Simulation summary

With GGA-PBEsol, we obtain for Si3Ge5 (P-43m) (remark: doubtful) a ΔE_mix vs. Fd-3m Ge and Fd-3m Si of 20.66 meV per atom.
Calculations on ordered Si0.625Ge0.375 (P-43m) with GGA-PBEsol (remark: doubtful: it includes the strain energy of another functional's geometry) yield a ΔE_mix vs. Fd-3m Ge and Fd-3m Si of 13.59 meV per atom.